Calculations on the (1 1 0) surface plane of RuCoPtNi intermetallic in P4mm (7.4 Å thick) with r²SCAN yield a DOS within ~0.2 eV of EF of 1.141 states/eV per atom, a spin polarization near EF of -4.87 % and a largest single-site spin moment (m_max) of 2.071 μB.

With GGA-PBEsol, we obtain for the (1 0 0) surface plane of VMoNi4 intermetallic in C2/m (4.2 Å thick) (remark: doubtful: it includes the strain energy of another functional's geometry) a surface energy γ of 2.51 J/m².

With r²SCAN, we obtain for La2Rh2Cd intermetallic in P4/mbm a DOS within ~0.2 eV of EF of 0.661 states/eV per atom.

With RPBE, we obtain for the (11-20) surface of CdZnTe2 in R3m (8.9 Å film) an electron affinity of 3.35 eV.

With LDA, we obtain for a 2D sheet of NbSSe in P3m1 (thickness of 4 layers) a DOS within ~0.2 eV of EF of 0.594 states/eV per atom.

Calculations on the barium tantalum oxide BaTa2O6 in Pbam with HSE06@PBE yield a computed direct band gap of 5.310 eV. Experimentally, BaTa2O6 (tetragonal, P4/mbm) has a band gap of 3.8 eV.

Calculations on TiGeSi2N4O2 in P1 with SevenNet-0 (machine-learned potential) yield a formation energy of -1.43 eV per atom.

Calculations on the aluminum gallium nitride Al5GaN6 in C2/m with GGA-PBEsol yield a lattice parameter a of 4.994 Å, a cell length b of 8.648 Å, a unit-cell edge length c of 4.994 Å, a crystallographic density Dx of 4.715 g/cm^3, a ⟨dNN⟩ of 2.016 Å and a mean separation ⟨d⟩ between gallium and its 6 closest neighbors of 2.072 Å.

With GGA-PBEsol, we obtain for a sheet of CuSn3O4 a computed band gap of 0.00 eV.

Calculations on the (1 0 0) surface plane of cesium selenide Cs2Se3 in Cmc21 (16.2 Å thick) with GGA-PBEsol yield an electron affinity of 3.56 eV.

With r²SCAN, we obtain for a 2D sheet of WSSe in P-3m1 (thickness of 4 layers) an ionization potential (IP) of 4.61 eV.

With GGA-PBE, we obtain for the (001) surface of rutile SnO2 in P42/mnm (8.1 Å film) an ionization potential (IP) of 6.44 eV. In the lab, SnO2 (P42/mnm) shows an ionisation energy of 8.6 eV.

Calculations on a neutral H interstitial in Sr2Zr7O16 in R-3 (25-atom cell) with HSE06@PBE yield a computed largest gap near EF of 4.202 eV, a computed occupied-unoccupied gap of 1.010 eV, a total spin moment per cell of 1 μB and a largest single-site spin moment (m_max) of 0.105 μB.

With RPBE+D3, we obtain for Ge-site As (As_{Ge}) (site 3 of 7) in tin germanide Sn5Ge11 in Pmm2 (As doping level: 4.55%) a DOS within ~0.4 eV of EF of 0.121 states/eV per atom.

With GGA-PBEsol, we obtain for AlNbO4 in I-4m2 (remark: doubtful) an average electron effective mass of 0.53 m0.

With r²SCAN, we obtain for the thorium iridium boride ThIr3B2 in P6/mmm a lattice parameter a of 5.465 Å and a unit-cell edge length c of 3.232 Å. Experimentally, it has a = 5.449, c = 3.23 Å (CeCo3B2 type).